DFT results

* Co$_{2}$AlGe$_{2}$ (space group P$\bar{3}$m1, no. 164): DFT (r2SCAN) shear modulus G 74 GPa, elastic modulus (E) 192 GPa
* Ba$_{2}$LuNbO$_{6}$ (space group Fm$\bar{3}$m, no. 225): DFT (r2SCAN) shear modulus G 94 GPa, elastic modulus (E) 234 GPa
* LiAgGa$_{2}$ (space group P4/mmm, no. 123): r²SCAN+rVV10 shear modulus G 27 GPa, elastic modulus (E) 72 GPa
* Sr$_{3}$Ac$_{2}$Sn$_{4}$ (space group P2$_{1}$/c, no. 14): r²SCAN+rVV10 shear modulus G 28 GPa, elastic modulus (E) 68 GPa
* YAg6Si2 (space group P4/mmm): DFT (r2SCAN) shear modulus G 36 GPa, elastic modulus (E) 96 GPa
* CsCo$_{3}$O$_{6}$ (space group C2/m, no. 12): DFT (r2SCAN) shear modulus G 31 GPa, elastic modulus (E) 82 GPa
* Ag$_{16}$PdIn$_{15}$Te$_{24}$Se$_{8}$ (space group P1, no. 1): r²SCAN+rVV10 shear modulus G 13 GPa, elastic modulus (E) 36 GPa
* Mg2HgCdS4 (space group I-42m): DFT (r2SCAN) shear modulus G 18 GPa, elastic modulus (E) 49 GPa
* Ca$_{3}$Cu$_{4}$Sn$_{4}$ (space group Immm, no. 71): DFT (r2SCAN) shear modulus G 35 GPa, elastic modulus (E) 89 GPa
* CdInCrS$_{4}$ (space group Imma, no. 74): r²SCAN+rVV10 shear modulus G 29 GPa, elastic modulus (E) 78 GPa
* Sr$_{2}$CoTeO$_{6}$ (space group P2$_{1}$/c, no. 14): DFT (r2SCAN) shear modulus G 56 GPa, elastic modulus (E) 148 GPa
* Tb$_{16}$AlP$_{15}$ (space group Im$\bar{3}$m, no. 229): DFT (PBEsol) shear modulus G 52 GPa, elastic modulus (E) 130 GPa
* ordered Hf$_{0.4}$Ti$_{0.6}$N (space group R$\bar{3}$m, no. 166): DFT (r2SCAN) shear modulus G 181 GPa, elastic modulus (E) 446 GPa
* CuNb4Te2Se6 (space group C2/m): r²SCAN+D4 shear modulus G 24 GPa, elastic modulus (E) 62 GPa
* In4(P2S6)3 (space group P21/c): r²SCAN+rVV10 shear modulus G 17 GPa, elastic modulus (E) 43 GPa
* NaAlSe$_{2}$ (space group I$\bar{4}$2d, no. 122): DFT (r2SCAN) shear modulus G 11 GPa, elastic modulus (E) 30 GPa
* CaNb$_{2}$Ir$_{2}$ (space group I4/mmm, no. 139): r²SCAN+rVV10 shear modulus G 55 GPa, elastic modulus (E) 148 GPa
* KDyS$_{2}$ (space group P6$_{3}$/mmc, no. 194): DFT (r2SCAN) shear modulus G 30 GPa, elastic modulus (E) 75 GPa
* PtCuAl4 (space group P4/mmm): DFT (r2SCAN) shear modulus G 51 GPa, elastic modulus (E) 135 GPa
* Sm$_{8}$Pd$_{7}$TlSb$_{16}$ (space group I$\bar{4}$m2, no. 119): DFT (PBEsol) shear modulus G 34 GPa, elastic modulus (E) 88 GPa
* KGe$_{3}$AsP$_{2}$ (space group Pmc2$_{1}$, no. 26): r²SCAN+rVV10 shear modulus G 14 GPa, elastic modulus (E) 37 GPa
* Fe$_{5}$B$_{2}$ (space group C2/c, no. 15): DFT (r2SCAN) shear modulus G 86 GPa, elastic modulus (E) 226 GPa
* Fe$_{13}$Ag$_{3}$ (space group P4/mmm, no. 123): DFT (r2SCAN) shear modulus G 46 GPa, elastic modulus (E) 126 GPa
* CoCu$_{3}$ (space group R$\bar{3}$m, no. 166): DFT (r2SCAN) shear modulus G 66 GPa, elastic modulus (E) 175 GPa
* SnIBr (space group Pnma, no. 62): r²SCAN+rVV10 shear modulus G 9 GPa, elastic modulus (E) 24 GPa
* tetragonal WO$_{3}$ (space group P4/nmm, no. 129): DFT (r2SCAN) shear modulus G 97 GPa, elastic modulus (E) 244 GPa
* CoThCl (space group R$\bar{3}$m, no. 166): r²SCAN+rVV10 shear modulus G 14 GPa, elastic modulus (E) 38 GPa
* Mn3Pd5 (space group Cmmm): DFT (r2SCAN) shear modulus G 63 GPa, elastic modulus (E) 167 GPa
* Ba$_{2}$P$_{2}$S$_{6}$ (space group P2$_{1}$/c, no. 14): r²SCAN+rVV10 shear modulus G 15 GPa, elastic modulus (E) 37 GPa
* InVTe2O8 (space group P21/c): r²SCAN+U+rVV10 shear modulus G 33 GPa, elastic modulus (E) 81 GPa
* Ni3IrGe4 (space group Pm): DFT (r2SCAN) shear modulus G 75 GPa, elastic modulus (E) 194 GPa
* Li$_{2}$PtGe$_{2}$ (space group I4$_{1}$/amd, no. 141): DFT (r2SCAN) shear modulus G 35 GPa, elastic modulus (E) 92 GPa